Simulation summary

DFT-HSE06 run on BN in F-43m, interstitial H next to interstitial H, charge +1, spin 1/2, about C3v symmetry, nucleus: B with 4 N at 1.51 to 1.61 Å and 1 H at 1.57 Å, 1.57 Å from the atom with the most spin, mean of 3 alike (remark: this charge is never the stable one; in a test radical the isotropic part was over 25% off the all-electron value) finished: isotropic ¹¹B hyperfine coupling a = 29.0 MHz, axial ¹¹B hyperfine coupling b (A∥ = a + 2b) = 1.30 MHz